First-principles data

| crystal | space group | system | method | remark | result |
|---|---|---|---|---|---|
| rutile TiO2 | P42/mnm | Cu on Ti's site, charge +2, spin 5/2, about C1 symmetry | PBEsol on HSE06 geometries | a lower, rearranged state exists; not a gapped ground state in this method | total net spin on copper atoms 0.95 electrons; total net spin on oxygen atoms 4.18 electrons; total net spin on titanium atoms -0.13 electrons |
| NH$_{2}$/NH-terminated amorphous Si$_{3}$N$_{4}$ (4.3 NH$_{2}$/nm², 4.3 NH/nm²) | - | reaction [C6H5S]* + Ru(tmm)(CO)3 → [C6H5S]Ru(tmm)(CO)2* + CO (Ru(tmm)(CO)3 = tricarbonyl(trimethylenemethane)ruthenium) at a full inhibitor layer of benzenethiol (bound by PhSH + NH2* → C6H5S* + NH3; 3.4 per nm²), less one molecule per cell,, 1.16 nm² supercell, gas pressure 10 Pa | transition-state theory on ωB97M-V//r²SCAN+rVV10 | not checked against measurements; its edge-sharing tetrahedra may be unusually reactive; no saddle was found; one patch of a glass that a learned potential made; the products lie above the transition state; the slab has a lower form; with estimated vibrations | base-10 logarithm of the reactive sticking coefficient, 250 °C -16.4 |
| reaction Ir(EtCp)(cod)* → Ir(EtCp)* + cod* on Ir(111) precovered with 7.4 O per nm² | - | 1.61 nm² cell, cod: 1,5-cyclooctadiene | RPBE//rev-vdW-DF2 | includes a transfer of charge that depends on the cell, and is probably overstated; DFT didn't follow the whole path; the reactant is unbound in this method, so this means little | E$_{a}$ from the adsorbed reactant 2.01 eV |
| 1,3-CHD/Ru(10$\bar{1}$1) | - | 1.59 nm² cell, chd: 1,3-cyclohexadiene | rev-vdW-DF2 | at best metastable in rev-vdW-DF2 | surface work function at 0.6 adsorbates/nm² 4.50 eV; adsorbate Bader charge, averaged over the adlayer, at 0.6 adsorbates/nm² -0.44 e; surface work function at 2.5 adsorbates/nm² 3.66 eV; adsorbate Bader charge, averaged over the adlayer, at 2.5 adsorbates/nm² -0.49 e |
| a-SiO$_{2}$ slab with 4.1 surface OH per nm² | - | reaction [CH3O3S]* + Hf(NMe2)4 → NMe2* + [CH3O3S]Hf(NMe2)3 (Hf(NMe2)4 = tetrakis(dimethylamido)hafnium) at a full inhibitor layer of methanesulfonic acid (bound by MeSO3H + OH* → CH3SO3* + H2O; 3.4 per nm²), less one molecule per cell,, 1.45 nm² periodic slab model | HSE06-D3(BJ)//r²SCAN+rVV10 | not checked against measurements; one patch of a glass that a learned potential made; the separated products may be too high; the slab has a lower form | energy of the separated products relative to the separated reactants -0.64 eV |
| reaction 3/4 [Al(N(CH3)2)3]2(g) + IrCl(CO)3(g) → IrAl(s) + 1/2 Al(N(CH3)2)Cl2(g) + 4 CH3NCH2(g) + 3 CO(g) + 2 H2(g) | - | - | ωB97M(2) with measured sublimation enthalpies and rev-vdW-DF2's formation energy of the solid | the same calculation in ωB97M-V missed its lab check | enthalpy change of the reaction at 298 K 5.97 eV |
| bare platinum(111) | - | reaction HfCp2Me2 → Hf(C5H5)Me2* + C5H5* (HfCp2Me2 = bis(cyclopentadienyl)dimethylhafnium), 1.07 nm² periodic slab model | RPBE//r²SCAN+rVV10 | r2SCAN+rVV10 missed its lab check on barriers; a higher saddle may lie on the way; its electronic state is in doubt | apparent barrier (transition state vs. separated reactants) 1.13 eV |
| the gas-phase reaction SiH2(NEt2)2 → SiH2(NHEt)(NEt2) + C2H4 | - | - | transition-state theory on ωB97M-V//PBE0-D3(BJ) | not checked against measurements | log10 of the high-pressure-limit unimolecular rate constant k∞ in s⁻¹ at 200 °C -18.9; log10 of the high-pressure-limit unimolecular rate constant k∞ in s⁻¹ at 300 °C -13.3; log10 of the high-pressure-limit unimolecular rate constant k∞ in s⁻¹ at 400 °C -9.3 |
| aqueous reaction SiF$_{3}$-NHSiH$_{3}$ + HF + HCl (Si–N cleavage, silicon nitride cluster model) | - | associative reaction path, 1 M etchant as a preformed complex, 3 added explicit waters | ωB97M-V/C-PCM//B3LYP-D4 | this method missed its lab check; ωB97M-V's Si-N barriers are far below those from measured etch rates | Δ‡G at 25 °C (greatest increase from the reactants or any preceding local minimum) 66.7 kJ mol⁻¹; log10 of the per-bond transition state theory rate in s⁻¹ at 25 °C with 1 M preformed etchant complex 1.1 |
| reaction NiO(dmap)* → Ni(dmap)* + O* on Ni(111) | - | dmap: 1-dimethylamino-2-propoxide | rev-vdW-DF2 | this method missed its lab check | E$_{a}$ from the adsorbed reactant 0.32 eV |
| the transition state of the gas-phase ligand exchange IrCp(CO)2 + AlH3 → IrH(CO)2 + AlH2Cp | - | singlet path, step 1 of 2 | ωB97X-D3(BJ) | - | r_Ir–C (bond cleaved in the reaction) 2.15 Å; Ir–C Mayer BO (bond cleaved in the reaction) 1.61; r_Al–H (bond cleaved in the reaction) 1.61 Å; Al–H Mayer BO (bond cleaved in the reaction) 0.83; r(Ir–H) for the bond made in the reaction 2.29 Å; MBO of the Ir–H bond that forms in the reaction 0.08 |
| gas-phase reaction PCl2(OEt) → PCl2 + OEt | - | - | ωB97M-V//PBE0-D3(BJ) | not checked against measurements | BDE at 298 K 365.8 kJ mol⁻¹; Gibbs energy change on reaction at 298 K and 1 bar 309 kJ mol⁻¹; Gibbs energy change on reaction at 500 K and 1 bar 269 kJ mol⁻¹; Gibbs energy change on reaction at 700 K and 1 bar 230 kJ mol⁻¹ |
| Rh(cyclo-CH$_{2}$CH$_{2}$CHCHCH$_{2}$CHCHCH)* → Rh* + cyclo-CH$_{2}$CH$_{2}$CHCHCH$_{2}$CHCHCH* on Rh(211) | - | - | harmonic transition-state theory on rev-vdW-DF2 | this method missed its lab check on barriers; the barrier may be too low, as DFT didn't follow the whole path; DFT didn't follow the whole path | log10 of the forward rate constant in s⁻¹ at 200 °C 3.2; log10 of the forward rate constant in s⁻¹ at 300 °C 5.0; log10 of the forward rate constant in s⁻¹ at 400 °C 6.2; lg(k$_{rev}$/s⁻¹) at 300 °C, site-normalised, unit coverages 5.2 |
| gaseous ZrCl3 | - | - | PBE0-D3(BJ) | - | Zr-L bond length (L bound through Cl) 2.327 Å; q$_{IAO}$ of the central Zr 1.07 e; net Bader charge on the Zr center 1.92 e |
| bare W(110) | - | reaction [C2H5S]* + Hf(NMe2)4 → NMe2* + [C2H5S]Hf(NMe2)3 (Hf(NMe2)4 = tetrakis(dimethylamido)hafnium) at a full inhibitor layer of ethanethiol (bound by EtSH → C2H5S* + ½ H2; 6.1 per nm²), less one molecule per cell,, 1.48 nm² cell, gas at 10 Pa | transition-state theory on optB88-vdW//r²SCAN+rVV10 | not checked against measurements; from a constrained structure, not a true saddle; with estimated vibrations | log10 of the first-order rate constant for reaction of the adsorbed species, in s⁻¹, at 250 °C -7.5 |
| interstitial H in amorphous In-Ga-Zn oxide (In:Ga:Zn = 1:1:4) | - | mean over samples, Fermi level at the conduction band minimum, against ½H2 | DD-PBE0 | a learned potential made the glass; the activation energy is too high, to judge by measurements | E$_{form}$,min + E$_{mig}$ (long-range), charge +1 0.68 eV |